Calculated properties

monoclinic InGa<sub>3</sub>Sb<sub>2</sub>As<sub>2</sub> in P2<sub>1</sub> | HSE06 hybrid DFT | calculated band gap E<sub>g</sub> 0.82 eV
rhombohedral lutetium zinc cobalt sulfide LuZn<sub>8</sub>Co<sub>15</sub>S<sub>32</sub> in R3m | HSE06 hybrid DFT | calculated band gap E<sub>g</sub> 1.58 eV
orthorhombic Al<sub>3</sub>SbTe<sub>3</sub> in C222<sub>1</sub> | HSE06 hybrid DFT | calculated band gap E<sub>g</sub> 1.89 eV
orthorhombic K<sub>3</sub>SeF in Pnma | HSE06 hybrid DFT | calculated band gap E<sub>g</sub> 3.23 eV